Simulation summary

Formula, Space group, Method, Result
jarosite (Fe3H6KO14S2), -, r2SCAN+U, Vzz at the K nucleus -1.68 ×10²¹ V/m²; asymmetry parameter η of the K EFG tensor 0.02; magnitude of CQ(K) 2.45 MHz; highest ν_NQR(K) 1.23 MHz; Vzz at the Fe nucleus 6.82 ×10²¹ V/m²; asymmetry parameter η of the Fe EFG tensor 0.26
BaCuCmTe3, Cmcm, r2SCAN+rVV10, conduction-band effective mass 0.49 m₀
AgCa2F6, "P42/mnm, No. 136", HSE06, calculated Eg 2.7 eV
B3Ca4O10Sm, "Cm, No. 8", r2SCAN, G-modulus 41.7 GPa; modulus of elasticity in tension 111 GPa; transverse contraction ratio 0.33; ρ_calc 3.69 g/cm³; bulk modulus 107 GPa; universal elastic anisotropy (AU) 0.28
Ca2AgZn4Al3, P-4m2, r2SCAN, average Bader volume of Ca 14.7 Å^3; average Bader volume of Ag 23.6 Å^3; average Bader volume of Zn 23.2 Å^3; average Bader volume of Al 16.5 Å^3
L12 Mn3Sb, "Pm-3m, No. 221", r2SCAN, fractional change in magnetic moment per fractional change in volume 0.75; bulk modulus 69.4 GPa
Cl8CuGa2, "P21/c, No. 14", r2SCAN+U+rVV10, magnetization M 0.1 μ_B/atom
Ga2In, "I4/mmm, No. 139", r2SCAN, E_f 0.1 eV atom⁻¹
Mg9SrZn3, "C2/m, No. 12", r2SCAN, G-modulus 28.4 GPa; modulus of elasticity in tension 69.7 GPa; transverse contraction ratio 0.23; ρ_calc 2.95 g/cm³; bulk modulus 42.4 GPa; universal elastic anisotropy (AU) 0.29
ordered PtBr0.5Cl0.5, "R3m, No. 160", r2SCAN+rVV10 shifted to the HSE06 gap, n(0) 3.60; high-frequency dielectric constant ε∞ 12.9; n at 589 nm 5.55; static electronic birefringence 0.503; optical anisotropy Δn (589 nm) 1.707; direct optical absorption onset E_onset at 1 μm⁻¹ 1.69 eV
MnNi5Zn2, "I4/mmm, No. 139", r2SCAN, E_f -0.2 eV atom⁻¹
LaIrC2, Cc, r2SCAN, mean Bader effective charge QB of La 1.76 e; mean Bader effective charge QB of Ir -0.23 e; mean Bader effective charge QB of C -0.76 e
Br6NaNpTl, "P-31c, No. 163", r2SCAN+U, nearest-neighbour Np–Br distance 2.78 Å; nearest-neighbour Na–Br distance 2.96 Å; nearest-neighbour Tl–Br distance 3.31 Å
AuPt6V, "P4/mmm, No. 123", r2SCAN, vanadium 3d occupation number per atom 3.7; centroid of the occupied V 3d PDOS (EF = 0) -2.46 eV; platinum 5d occupation number per atom 8.9; centroid of the occupied Pt 5d PDOS (EF = 0) -3.52 eV; gold 5d occupation number per atom 9.7; centroid of the occupied Au 5d PDOS (EF = 0) -4.36 eV
La2O5Te, "P21/c, No. 14", r2SCAN, lanthanum 5d occupation number per atom 1.1; centroid of the occupied La 5d PDOS (E_VBM = 0) -2.87 eV; lanthanum 4f occupation number per atom 0.2; centroid of the occupied La 4f PDOS (E_VBM = 0) -1.96 eV; tellurium 5s occupation number per atom 1.4; centroid of the occupied Te 5s PDOS (E_VBM = 0) -8.41 eV
Ba2HfO6V, "I4/mmm, No. 139", r2SCAN+U, oxygen 2p occupation number per atom 5.1; centroid of the occupied O 2p PDOS (E_VBM = 0) -3.07 eV
AgBaSTe2Y, "Cmcm, No. 63", r2SCAN+rVV10, electron effective mass along a 0.31 m₀; me*[010] 0.63 m₀; electron effective mass along the c axis 0.83 m₀
Li4Mn3SnO8, C2/m, r2SCAN+U, nearest-neighbour Mn–O distance 1.96 Å; nearest-neighbour Sn–O distance 2.04 Å; nearest-neighbour Li–O distance 2.06 Å
InPt6Ti, "P4/mmm, No. 123", r2SCAN, product of resistivity and electron mean free path along the least favourable axis 17.8 ×10⁻¹⁶ Ω m²
CaPd5Si2Y, "P4/mmm, No. 123", r2SCAN, hyperbolic bandwidth 0.00 eV; average imaginary part of the interband relative permittivity (800–2500 nm) 36
Ir5Ti, "Cmmm, No. 65", r2SCAN, optical absorption per unit volume of a small spherical particle in water between 400 and 700 nm 7.3 μm²/μm³; optical absorption per unit volume of a small spherical particle in water between 700 and 1350 nm 2.9 μm²/μm³
Nd2Mn3Cu9P7, P-6, r2SCAN, bare Drude plasma energy 1.18 eV; minimum Drude plasma frequency over polarization directions 0.87 eV; lowest plasmon energy 17.13 eV; opaque-surface solar absorptance α_sol 51 %; VLT (10 nm film) 22 %; hyperbolic bandwidth 0.00 eV
AtEuHO, "Pnma, No. 62", r2SCAN, average Bader volume of Eu 21.4 Å^3; average Bader volume of O 16.4 Å^3; average Bader volume of H 3.1 Å^3; average Bader volume of At 50.6 Å^3
MgSc2, "Cmcm, No. 63", r2SCAN, E_f 0.0 eV atom⁻¹
Cr3Rh3S8, "P-1, No. 2", r2SCAN, mean Bader effective charge QB of Cr 1.35 e; mean Bader effective charge QB of Rh 0.53 e; mean Bader effective charge QB of S -0.71 e
Cu3F7Zn, "R3m, No. 160", r2SCAN, fractional change in magnetic moment per fractional change in volume -0.02; bulk modulus 62.6 GPa
C12H14ClNO2S, "P-1, No. 2", r2SCAN+rVV10, mean Bader effective charge QB of C 0.25 e; mean Bader effective charge QB of H 0.05 e; mean Bader effective charge QB of O -1.18 e; mean Bader effective charge QB of N -1.32 e; mean Bader effective charge QB of S 0.20 e; mean Bader effective charge QB of Cl -0.26 e
YMg2Al, P4/mmm, r2SCAN, E_f -0.2 eV atom⁻¹
CdAu2O4, I41/a, r2SCAN, mean Bader effective charge QB of Cd 1.39 e; mean Bader effective charge QB of Au 1.14 e; mean Bader effective charge QB of O -0.92 e
CuMn3O8, "R-3m, No. 166", r2SCAN+U+rVV10, Vzz at the Cu nucleus -1.47 ×10²¹ V/m²; asymmetry parameter η of the Cu EFG tensor 0.00; magnitude of CQ(Cu) 7.85 MHz; highest ν_NQR(Cu) 3.92 MHz; Vzz at the Mn nucleus 2.08 ×10²¹ V/m²; asymmetry parameter η of the Mn EFG tensor 0.08
GeMg2Y, "P4/mmm, No. 123", r2SCAN, mean Bader effective charge QB of Y 1.29 e; mean Bader effective charge QB of Mg 0.62 e; mean Bader effective charge QB of Ge -2.53 e
CaInNi, "Pnma, No. 62", r2SCAN, average Bader volume of Ca 14.3 Å^3; average Bader volume of Ni 22.2 Å^3; average Bader volume of In 26.1 Å^3